{"compound": "AlGa7P4As4", "space_group": "R3m", "method": "DFT (LDA)", "remark": "doubtful: it includes the strain energy of another functional's geometry", "ΔHf [eV/atom]": -0.37}
{"compound": "InAgAu", "space_group": "P4/nmm", "method": "DFT (LDA)", "remark": "doubtful: it includes the strain energy of another functional's geometry", "ΔHf [eV/atom]": -0.08}